We ran r2SCAN+rVV10 on an As atom (bonded to 3 H, and to Ti of the surface) of intact adsorbed AsH3 on clean C54 TiSi₂(001) surface (surface coverage 0.64 nm⁻²) (remark: the thin slab distorts; the surface is metastable, as it has a lower form; at best metastable, as a reacted form is lower) and found that its bond length As-H is 1.51 Å, its bond length As-Ti (to the surface) is 2.68 Å and its height above the adsorbate-free surface's top heavy atom is 2.6 Å. When an As atom (bonded to 2 H and C) of gaseous (tert-butyl)arsine (AsH2(tBu)) (isolated molecule) is calculated with r2SCAN+rVV10, the bond length As-H is 1.52 Å and the bond length As-C is 2.01 Å. When a surface As atom (bonded to H and 3 Ga; 0.4 Å below the adsorbate-free surface's top heavy atom) beside reacted HCl (split into Cl (on Ga) and H (on As)) on pristine GaAs(110) (surface coverage 0.74 nm⁻²) is calculated with r2SCAN+rVV10 (remark: other products may be lower), the bond length As-H is 1.51 Å, the shortest bond length As-Ga is 2.45 Å and the longest bond length As-Ga is 2.50 Å.